Calculated properties

- LiTl4F5 [No. 87], O_F (2-fold site), 1/15 substitution: SevenNet-l3i5 (machine-learned potential) substitution energy 3.1 eV
- In4Ga3P6As [No. 44], Sn_P (site 6 of 6), 1/12 substitution: PBEsol substitution energy 1.5 eV
- Y2Co2Zn [Immm], Cu substituting for Co, 1 in 12: PBEsol (remark: doubtful: it relaxed to a cell whose proportions differ from the given one's by over 8%) substitution energy 0.0 eV
- Cr3AgO8 [No. 2], Mn_Cr (6-fold site), 1/9 substitution: HSE06 substitution energy 1.3 eV
- Ba5NbN4F2 [No. 38], P_N (4-fold site), 1/16 substitution: HSE06 substitution energy -0.4 eV
- Sc2TiRh5B2 [P4/mbm], La substituting for Sc, 1 in 8: r2SCAN+SOC (remark: doubtful: it includes the strain energy of another functional's geometry) substitution energy 2.0 eV
- Ge2Si5C5 [No. 156], Ga_Si (site 3 of 5), 1/20 substitution: r2SCAN substitution energy -0.2 eV
- Sr5Cu3 [Fmmm], Mn substituting for Cu (8-fold site), 1 in 12: r2SCAN+rVV10 substitution energy 0.5 eV
- CaCo2SiGe [No. 107], As_Si, 1/5 substitution: optB86b-vdW (remark: doubtful: it includes the strain energy of another functional's geometry) substitution energy 0.0 eV
- CdGaNO [No. 29], Hg_Ga, 1/8 substitution: SevenNet-0 (machine-learned potential) substitution energy 4.4 eV
- Cu2InAlS3Se [No. 1], Hg_Cu (site 1 of 2), 1/8 substitution: r2SCAN+rVV10 substitution energy 1.8 eV
- Ca2Pt2Sn [No. 12], Ge_Sn, 1/6 substitution: r2SCAN+D3(BJ) substitution energy 0.1 eV
- Co2AlSi2 [P-3m1], In substituting for Al, 1 in 9: r2SCAN+rVV10+SOC substitution energy 2.1 eV
- Ba2In2O5 [C2/c], Ge substituting for In, 1 in 8: r2SCAN substitution energy 0.2 eV
- Ru2Al3 [I4/mmm], Mo substituting for Ru, 1 in 10: HSE06 (remark: doubtful: it includes the strain energy of another functional's geometry) substitution energy 2.3 eV
- Zr5Sb3As [No. 193], In_Sb, 1/12 substitution: r2SCAN+SOC (remark: doubtful: it includes the strain energy of another functional's geometry) substitution energy 0.3 eV
- Hf3TiAs4 [No. 156], Nb_Ti, 1/4 substitution: PBEsol substitution energy 1.0 eV
- molybdenum mononitride (MoN) [No. 194], Ge_Mo (site 1 of 2), 1/16 substitution: MACE-MPA-0 (machine-learned potential) substitution energy 3.4 eV
- MgZr3Ti2 [P4/mmm], In substituting for Mg, 1 in 4: PBEsol substitution energy -0.8 eV
- Ga4PAs3 [No. 115], Te_P, 1/4 substitution: MACE-MPA-0+D3(BJ) (machine-learned potential) substitution energy 0.3 eV
- InGaS2 [I4/mcm], Si substituting for Ga, 1 in 8: r2SCAN substitution energy 0.6 eV
- tetragonal molybdenum digermanide, Cd_Mo, 1/9 substitution: PBEsol substitution energy 3.1 eV
- Ta3V3O13 [No. 8], N_O (site 12 of 13), 1/26 substitution: PBEsol (remark: doubtful: it relaxed to a cell whose proportions differ from the given one's by over 8%) substitution energy 2.8 eV
- SrLa2InN [No. 10], Ge_In, 1/6 substitution: r2SCAN+SOC substitution energy -0.3 eV
- FeAl6 [No. 63], Sn_Al (site 1 of 3), 1/24 substitution: r2SCAN substitution energy 1.3 eV
- V5S8 [C2/m], Cl substituting for V (site 3 of 3), 1 in 10: r2SCAN substitution energy 4.4 eV
- BeH2O2 [No. 19], P_O (site 2 of 2), 1/16 substitution: r2SCAN (remark: doubtful: the cell isn't fully relaxed) substitution energy 6.6 eV
- MgCu5O8 [No. 119], Ag_Cu (4-fold site), 1/10 substitution: N12 (remark: not the ground state; doubtful: it includes the strain energy of another functional's geometry) substitution energy 1.3 eV
- KNaS [No. 62], Se_S, 1/8 substitution: HSE06 substitution energy -0.1 eV
- Hf3TaMn4 [No. 123], Nb_Ta, 1/4 substitution: PBEsol substitution energy 0.2 eV
- Ti4GeN2 [No. 63], Sn_Ge, 1/6 substitution: PBEsol substitution energy 1.4 eV
- Ti2InN [P63/mmc], Br substituting for N, 1 in 8: SG4 substitution energy 5.7 eV